With r²SCAN, we obtain for GaY₄N₃ (P6₃/mmc, No. 194) an avg. Im ε_inter for λ from 800 to 2500 nm of 13.
Calculations on Ir₂Ni₃Fe₃ (Immm, No. 71) with r²SCAN yield a N(E_F) with SOC of 0.93 per eV per atom and a cohesive energy per atom with spin-orbit coupling (SOC) of 5.10 eV/atom.